DFT results

Formula & Space group & Case & Functional & Remark & Result \\
\hline
amorphous In-Ga-Zn oxide (In:Ga:Zn = 3:1:1) & - & mean spectrum of 32 random O atoms, defect-free, 1 eV broadening, energy scale calibrated to ZnO's measured peak & r2SCAN with half a core hole & such values missed their lab check; a learned potential made the glass & O K-edge onset energy (σ = 0.25 Mb) 531.58 eV; center of gravity of the O K-edge absorption from 528 to 548 eV 538.60 eV; photon energy of the 1st of 2 absorption maxima at the oxygen K edge 533.9 eV; O K-edge XAS peak position (peak 2 of 2) 538.0 eV \\
Al2O3 layer on the (0001) surface of GaN & - & O atom (bonded to 4 Al at 1.86 to 2.07 Å; 2.8 Å from the defect's centre; 3.8 Å into the amorphous Al2O3 from the interface at the N face (000-1) of GaN) at interstitial H (charge -1; 5.0 Å into the amorphous Al2O3 from the interface at the N face (000-1) of GaN) in a stack & PBEsol ΔSCF on HSE06 geometries & atoms' shifts narrowly missed their lab check; one small model of the interface; the glass has partly ordered & ΔBE (O 1s, same atom, with defect minus without) -0.39 eV; initial-state term of ΔEB(O 1s) relative to the same atom in the defect-free model -0.35 eV; O 1s ΔBE, final-state part (with defect minus without, same atom) -0.04 eV \\
tantalum metal & Im-3m & uniaxial tension along [111] superimposed on a constant hydrostatic pressure of 4 GPa, other stress components relaxed, stress and strain relative to the hydrostatic state & r2SCAN & the structure may change to another form before the highest stress; past the first instability in r2SCAN & lowest normal-mode frequency of a small supercell at tensile strain ε = 22.5% (centre-of-mass translations omitted, negative for an unstable mode) -1.10 THz; lowest normal-mode frequency of a small supercell at tensile strain ε = 25% (centre-of-mass translations omitted, negative for an unstable mode) -1.49 THz; lowest normal-mode frequency of a small supercell at tensile strain ε = 27.5% (centre-of-mass translations omitted, negative for an unstable mode) -1.66 THz; lowest normal-mode frequency of a small supercell at tensile strain ε = 32.5% (centre-of-mass translations omitted, negative for an unstable mode) -1.76 THz \\
alpha-quartz silicon dioxide & P3221 & Al-Ge pair (Al(Si)–Ge(Si)), charge -1, atom: Ge with 4 O at 1.70 to 1.76 Å, part of the defect & PBEsol ΔSCF on r2SCAN geometries & such values missed their lab check & Ge 2p core-level binding energy shift relative to substitutional Ge on the Si site in charge state 0 -1.28 eV \\
surface-bound BC on aluminum-terminated Al3Ti(110) & - & - & RPBE//rev-vdW-DF2 & the same calculation in rev-vdW-DF2 missed its lab check & reaction energy to form it from the gases BH3, CH4 and H2 1.29 eV \\
fourth transition state in the aqueous cleavage of the Si-N bond of Si(NH2)(OH)2-NH2 (a cluster model of silicon nitride) by acid hydrolysis with H3O⁺ & - & 3 further explicit waters, etchant at 1 mol/L, associative path; at this point: Si-N breaks & B3LYP-D4/C-PCM & - & Si–N distance to the leaving group 2.828 Å; absolute value of the imaginary frequency 124 cm⁻¹ \\
surface-bound (CH3)3CN on aluminum-terminated Al3Ta(110) & - & - & rev-vdW-DF2 & this method missed its lab check & reaction energy to form it from the gases CH4, NH3 and H2 1.54 eV \\
zinc and titanium co-doped Al0.67Sc0.33N, hexagonal BN-like polymorph with planarity enforced, 4.17% and 4.17% of cation sites respectively & - & σ = 0, single SQS configuration, Al28Sc16Ti2Zn2N48 & r2SCAN & not checked against measurements & energy relative to the wurtzite-type (B4) structure 62.2 meV per formula unit \\